First-principles data

Formula & Symmetry & System & Functional & Calculated smallest direct gap [eV] \\
\hline
hexagonal Mg$_{4}$Ga$_{2}$O$_{7}$ & P6$_{3}$/mmc & at p = 16 GPa & DFT-PBE & 3.327 \\
BiSbSe3 & - & sheet, +1.5% biaxial strain in its plane & DFT-PBEsol & 0.968 \\
trigonal YLuO$_{3}$ & P-3m1 & fixed LaLuO$_{3}$ cell & DFT-PBE & 3.831 \\
BaAl2HfO6 & P21/m & - & DFT-PBEsol & 2.262 \\
ZrSSe & C2/m & +0.75% uniaxial strain along [010] & PBE+rVV10L & 0.518 \\
orthorhombic Sc$_{2}$InAlN$_{4}$ & Pmmm & (001) biaxial strain, ε = +1.5% & DFT-PBE & 0.932 \\
trigonal Al$_{2}$BN$_{3}$ & P3m1 & at p = 8 GPa & DFT-PBE & 4.848 \\
SnSiO4 & Cmmm & +3% biaxial strain in the (010) plane & DFT-PBEsol & 1.078 \\